Calculated properties

formula; symmetry; functional; calculated bandgap [eV]
RbScO2; R-3m; r2SCAN; 3.8